DFT results

| formula | case | functional | remark | result |
|---|---|---|---|---|
| hydrogenated amorphous silicon, with 10% H (modelled as H12Si108) | reaction Si-H + CH3OH → Si-OCH3 + H2 of one molecule with one Si-H bond, at one 1.49 Å bond picked as typical, with the attacked Si bonded to 1 H and 3 Si, and the leaving H to 1 Si | rev-vdW-DF2 on r2SCAN+rVV10 geometries | barely checked against measurements; a learned potential made the glass; some cells of the glass have a lower form; probably about 0.2 eV too low, to judge by coupled cluster on molecules | E_TS (vs. free gas + empty glass) 1.56 eV |
| phosphorus-doped oxide (PSG) with 1 P per 8 Si (Si₃₂P₄O₇₄ cell) | reaction P=O + H2 → P(H)-OH of one molecule with one P=O bond, one typical 1.45 Å bond, attacked P center with r_P–O = 1.45/1.57/1.58/1.58 Å, O of P=O coordinated by 1 P | r2SCAN+rVV10 | barely checked against measurements; the glass is a bond-switching model; probably about 0.2 eV too low, to judge by coupled cluster on molecules | E_TS (vs. free gas + empty glass) 2.11 eV; activation energy relative to the molecule's lowest-energy state next to the bond 2.23 eV |
| Si(110) with one H bonded to every outermost Si atom | etch step (*Si)(*SiH)2SiBr + Br(g) → (*SiH)2SiBr2 + *Si• (Br• breaking the Si-Si back bond), in-plane supercell area: 1.25 nm2 | r2SCAN+rVV10 | this method missed its lab check on barriers; a barrierless path may exist; a lower path may exist; semilocal DFT tends to lower or remove radicals' barriers; the etchant has already bound at the start; the saddle may be that of another motion; without the halogen atom's spin-orbit coupling | transition state energy with respect to the separated reactants -0.40 eV |
| organosilicate glass (SiCOH) with one methyl group to each Si (modelled as Si22C22O33H66) | reaction Si-O + H2S → Si-SH + H-O of one molecule with one Si-O bond, at one 1.62 Å bond picked as typical, with the attacked Si bonded to 3 O and 1 C, and the leaving O to 2 Si at an angle of 148° to the bond | rev-vdW-DF2 on r2SCAN+rVV10 geometries | barely checked against measurements; the glass is a bond-switching model; probably about 0.2 eV too low, to judge by coupled cluster on molecules | E_TS (vs. free gas + empty glass) 1.66 eV; activation energy relative to the molecule's lowest-energy state next to the bond 2.05 eV |